formula, symmetry, theory, result
PtIrWNb, Pmmm, r2SCAN meta-GGA, states at the Fermi level per eV per atom of its element (Nb 4d) 0.46; states at the Fermi level per eV per atom of its element (W 5d) 0.67; states at the Fermi level per eV per atom of its element (Ir 5d) 0.26; states at the Fermi level per eV per atom of its element (Pt 5d) 0.20
LaMgSi3, Cmcm, r2SCAN meta-GGA, states at the Fermi level per eV per atom of its element (La 5d) 0.54; states at the Fermi level per eV per atom of its element (La 4f) 0.20; states at the Fermi level per eV per atom of its element (Si 3p) 0.32
Zn2Rh3Np, P-3m1, r2SCAN meta-GGA, states at the Fermi level per eV per atom of its element (Np 6d) 0.24; states at the Fermi level per eV per atom of its element (Np 5f) 1.14; states at the Fermi level per eV per atom of its element (Rh 4d) 0.34; states at the Fermi level per eV per atom of its element (Zn 3d) 0.007
Pt2RhMn, Cmmm, r2SCAN meta-GGA, states at the Fermi level per eV per atom of its element (Mn 3d) 0.15; states at the Fermi level per eV per atom of its element (Rh 4d) 1.13; states at the Fermi level per eV per atom of its element (Pt 5d) 0.58
Sr2Pd3CuZn4, P-4m2, r2SCAN meta-GGA, states at the Fermi level per eV per atom of its element (Sr 4d) 0.45; states at the Fermi level per eV per atom of its element (Pd 4d) 0.14; states at the Fermi level per eV per atom of its element (Cu 3d) 0.070; states at the Fermi level per eV per atom of its element (Zn 3d) 0.007
SrNi3Si2, P63/mmc, r2SCAN meta-GGA, states at the Fermi level per eV per atom of its element (Sr 4d) 0.36; states at the Fermi level per eV per atom of its element (Ni 3d) 0.49; states at the Fermi level per eV per atom of its element (Si 3p) 0.31
Mn2LaSi2, I4/mmm, r2SCAN meta-GGA, states at the Fermi level per eV per atom of its element (La 5d) 0.52; states at the Fermi level per eV per atom of its element (La 4f) 0.10; states at the Fermi level per eV per atom of its element (Mn 3d) 0.73; states at the Fermi level per eV per atom of its element (Si 3p) 0.23
NiCu2Zn6, P-3m1, r2SCAN meta-GGA, states at the Fermi level per eV per atom of its element (Ni 3d) 0.43; states at the Fermi level per eV per atom of its element (Cu 3d) 0.056; states at the Fermi level per eV per atom of its element (Zn 3d) 0.005
Mn5Te8, C2/m, r²SCAN+rVV10, states at the Fermi level per eV per atom of its element (Mn 3d) 0.17; states at the Fermi level per eV per atom of its element (Te 5s) 0.009; states at the Fermi level per eV per atom of its element (Te 5p) 0.46
Ba3LaAg4, P4/mmm, r2SCAN meta-GGA, states at the Fermi level per eV per atom of its element (Ba 5d) 1.27; states at the Fermi level per eV per atom of its element (La 5d) 1.26; states at the Fermi level per eV per atom of its element (La 4f) 0.15; states at the Fermi level per eV per atom of its element (Ag 4d) 0.050
Al4CdPd5, P4/mmm, r2SCAN meta-GGA, states at the Fermi level per eV per atom of its element (Pd 4d) 0.20; states at the Fermi level per eV per atom of its element (Cd 4d) 0.007; states at the Fermi level per eV per atom of its element (Al 3p) 0.31
Fe2PtGe, P4/mmm, r2SCAN meta-GGA, states at the Fermi level per eV per atom of its element (Fe 3d) 0.67; states at the Fermi level per eV per atom of its element (Pt 5d) 0.39; states at the Fermi level per eV per atom of its element (Ge 4s) 0.049; states at the Fermi level per eV per atom of its element (Ge 4p) 0.35